| compound | space group | case | functional | magnetic moment [μB per atom] |
|---|---|---|---|---|
| MnS2 | P-3m1 | +2.4% biaxial strain in the (0001) plane | MVS | 1.00 |